[r²SCAN] PdSi3 [P31m], without spin polarization: atomic volume = 18.1 Å^3/atom
[r²SCAN] Ta4Nb2Mn7H3 [R32]: atomic volume = 13.0 Å^3/atom
[r²SCAN] Ba2CrMn2P2O2 [P4/mmm]: atomic volume = 18.6 Å^3/atom
[r²SCAN] NbSeF2 [Cmmm]: atomic volume = 15.5 Å^3/atom
[r²SCAN] TiNbVAl [F-43m]: atomic volume = 16.2 Å^3/atom
[r²SCAN] LiMgHfNbO6 [R3]: atomic volume = 11.3 Å^3/atom
[r²SCAN] Ba2Al2Te5 [Pc]: atomic volume = 37.2 Å^3/atom
[r²SCAN] Mg4Mn3Ga3 [Im-3]: atomic volume = 17.6 Å^3/atom